First-principles data

derived from HSE06, and from the study of doping limits (r2SCAN, against HSE06's band edges) predicts that chalcopyrite BeSnAs2 has an energy difference between the n-type and p-type doping limits of 1.61 eV.